Formula & Space group & System & Functional & Result \\
\hline
ordered GaP₀.₂₅As₀.₅Sb₀.₂₅ & Pm, No. 6 & neutral Ga vacancy (V_Ga) (next to 3 As and 1 Sb), 32-atom simulation cell, with respect to the elemental phases & MACE-MPA-0 (machine-learned potential) & defect formation enthalpy ΔHf 1.62 eV \\
Al₇Ga₂W₂ & C2/m, No. 12 & (010)-oriented surface, film 4.1 angstroms in thickness & HISS+SOC & electron work function 3.88 eV \\